formula & space group & system & theory & remark & result & lab value \\
\hline
SrOsFeSe6 & P-31m & - & DFT-PBEsol & not the ground state; doubtful: the cells may differ in a second way, such as a distortion that only some of them made, so their differences needn't come from the stated change & magnetization M 0.1 μB/atom & - \\
BaTaO3 & Pm-3m & - & DFT-PBEsol & - & ν_VRH 0.283; aggregate compressional wave velocity VP 6.061 km s⁻¹; shear sound speed (polycrystalline) 3.337 km s⁻¹; Debye characteristic temperature from elastic data 464.9 K & - \\
Ta2Nb2VN5 & P-6m2 & - & PET-OMAD-S (machine-learned potential) & - & bulk modulus 310 GPa & - \\
WMo2SiN2 & P4mm & - & RPA@r2SCAN & - & ΔEf -0.1 eV per atom & - \\
scheelite-type KTcO4 & I4_1/a & +0.8% biaxial strain parallel to (001) & DFT-PBEsol & - & a 5.699 Å; unit cell dimension c 12.51 Å; mass density 3.287 g cm⁻³; mean distance to the closest neighbouring atom 1.890 Å; smallest first-neighbour distance of oxygen 1.713 Å; distance from O to its farthest first-shell neighbor 1.713 Å & unstrained KTcO4 (scheelite, I41/a): a = 5.63, c = 12.867 Å \\
TaMo2 & Fd-3m & - & DFT (LDA) & - & ν_VRH 0.409; aggregate compressional wave velocity VP 5.099 km s⁻¹; shear sound speed (polycrystalline) 2.005 km s⁻¹; Debye characteristic temperature from elastic data 266.4 K & - \\
C4H12Br4FeP & F-43m & at p = 2 GPa & HISS & - & hole eff. mass (directional harmonic avg.) 0.827 mₑ; largest single-site spin moment (m_max) 4.045 μB & - \\
rutile VO2 & P4_2/mnm & +−+− spin arrangement & BEEF-vdW & - & magnetization M 0.0 μB/atom & - \\
Ni3AuSn2Sb & Cm & +3% biaxial strain in (001), no Poisson relaxation & DFT (r2SCAN) & - & mean distance to the closest neighbouring atom 2.599 Å; smallest first-neighbour distance of gold 2.633 Å; distance from Au to its farthest first-shell neighbor 2.854 Å & - \\
Ti3Nb3Pt2 & Pmm2 & - & DFT-PBEsol & - & wavenumber of the lowest-lying optical phonon at the Brillouin zone centre (negative if imaginary) 105.4 cm-1 & - \\
AgMgPS2O2 & C2 & - & DFT-PBEsol & - & ΔEf -1.3 eV per atom & - \\
KScNb2O6 & I-42m & - & DFT (LDA) & doubtful: it includes the strain energy of another functional's geometry & ΔEf -2.9 eV per atom & - \\
Nb2MoCrN4 & P-6m2 & - & SevenNet-l3i5 (machine-learned potential) & - & bulk modulus 296 GPa & - \\
Ca4ZnCu5Sn2 & Amm2 & - & r2SCAN+D3(BJ) & - & DOS within ~0.4 eV of EF 0.416 states/eV per atom & - \\
Na2TlNbO4 & I-42m & +2% biaxial strain parallel to (110) & DFT (r2SCAN) & - & volume 17 Å3/atom & - \\
Ag2ZnSnSTe3 & Cm & -1% biaxial strain parallel to (001) & PBE0 & - & calculated lowest direct bandgap 1.072 eV & - \\